First-principles data

crystal  space group  theory  remark  magnetic moment [μB per atom]  experiment
Y2Fe2Si2B  Cm, No. 8  r²SCAN  -  0.01  -
CoIr3  P4/mmm, No. 123  r²SCAN  -  0.51  -
Lu2V2O7  C2/m, No. 12  r²SCAN  the magnetic order is undecided  0.18  Lu2V2O7 (pyrochlore, Fd-3m): saturation moment per atom 0.169 μB (4.2 K)
BaZnSb2  P4/nmm, No. 129  r2SCAN+rVV10  -  0.00  -
Ag8Zn2Ga  C2/m, No. 12  r²SCAN  -  0.00  -
K2MnO4  Pnma, No. 62  r2SCAN+U  the magnetic order is undecided  0.14  -
Cu3AsSe3S  Cm, No. 8  r²SCAN  -  0.00  -
NP-LaPtSn  -  PBEsol  -  0.00  -
AgAl3As2Se2  P-4m2  HSE06+D3  -  0.00  -
Sc5In  Cmmm  r²SCAN  -  0.00  -
LaZn3As3  Pnma, No. 62  r2SCANh  -  0.00  -
Ca3Al2TiSi3O13F2  Cc, No. 9  r²SCAN  -  0.00  -
CdAl4As4S  Pmn21, No. 31  HSE06  -  0.00  -
Zr5Pb3  P63/mcm, No. 193  r2SCAN+rVV10  -  0.00  -
Ti2Cr2C3  R-3m  PBEsol  the magnetic order is undecided  0.00  -
Sb3S2  R-3m, No. 166  r2SCAN+rVV10  -  0.00  -